DFT results

monoclinic Cs6GaBAs4 [No. 5] | vdW-DF-C09 (remark: doubtful) | hole effective mass (harmonic mean over directions) 1.978 m₀
cubic ordered KTa0.5Nb0.5O3 [No. 225] | r2SCAN | ΔE relative to Cm 3.75 meV per atom
triclinic ordered Al0.5Ga0.5PTe2Se2 [No. 1], +0.5% uniaxial strain along [100] | HISS (remark: doubtful) | hole effective mass (harmonic mean over directions) 0.510 m₀
rhombohedral Fe4PdAl2 [No. 166], at 2 GPa | r2SCAN | magnetic moment 1.3 μB/atom